Simulation summary

gaseous InMe2(vinyl) (name: dimethyl(vinyl)indium) was studied in ωB97M-V//ωB97X-D3(BJ), where its C 2p character of the vertically ionized orbital equals 67 %, its H 1s character of the vertically ionized orbital equals 13 %, its In 5p character of the vertically ionized orbital equals 11 %, its C 2s character of the vertically ionized orbital equals 6 % and its RMS radius of the vertically ionized orbital equals 2.1 Å.